Calculated properties

At the ωB97M-V//ωB97X-D3(BJ) level, gaseous MnBr(CO)3 (name: bromotricarbonylmanganese) shows a Mn 3d AO contribution to the excess-electron MO (optimized anion) of 62 %, a C 2p AO contribution to the excess-electron MO (optimized anion) of 14 %, a C 2s AO contribution to the excess-electron MO (optimized anion) of 8 %, an O 2p AO contribution to the excess-electron MO (optimized anion) of 6 %, a Br 4p AO contribution to the excess-electron MO (optimized anion) of 5 % and a fraction of the excess-electron orbital not spanned by the occupied free-atom shells at the anion equilibrium geometry of 4 %.
According to ωB97M-V//ωB97X-D3(BJ), gaseous MnI(CO) (name: carbonyliodomanganese) (remark: spin-contaminated) has a Mn 3d AO contribution to the excess-electron MO (optimized anion) of 42 %, a C 2p AO contribution to the excess-electron MO (optimized anion) of 32 %, an O 2p AO contribution to the excess-electron MO (optimized anion) of 20 %, a fraction of the excess-electron orbital not spanned by the occupied free-atom shells at the anion equilibrium geometry of 5 % and a root-mean-square orbital radius r_rms of the excess electron (relaxed anion) of 1.6 Å.
According to ωB97M-V//ωB97X-D3(BJ), gaseous MnH2 (name: manganese dihydride) has a Mn 3d AO contribution to the excess-electron MO (optimized anion) of 49 %, a Mn 4s AO contribution to the excess-electron MO (optimized anion) of 40 %, a fraction of the excess-electron orbital not spanned by the occupied free-atom shells at the anion equilibrium geometry of 8 % and a root-mean-square orbital radius r_rms of the excess electron (relaxed anion) of 2.1 Å.
According to ωB97M-V//ωB97X-D3(BJ), gaseous Mn(CO)5 (name: pentacarbonylmanganese) has a Mn 3d AO contribution to the excess-electron MO (optimized anion) of 49 %, a C 2p AO contribution to the excess-electron MO (optimized anion) of 27 %, an O 2p AO contribution to the excess-electron MO (optimized anion) of 19 % and a root-mean-square orbital radius r_rms of the excess electron (relaxed anion) of 1.7 Å.
According to ωB97M-V//ωB97X-D3(BJ), gaseous MnI(CO)4 (name: tetracarbonyliodomanganese) has a Mn 3d AO contribution to the excess-electron MO (optimized anion) of 55 %, a C 2p AO contribution to the excess-electron MO (optimized anion) of 19 %, an O 2p AO contribution to the excess-electron MO (optimized anion) of 9 %, an I 5p AO contribution to the excess-electron MO (optimized anion) of 8 %, a C 2s AO contribution to the excess-electron MO (optimized anion) of 6 % and a fraction of the excess-electron orbital not spanned by the occupied free-atom shells at the anion equilibrium geometry of 4 %.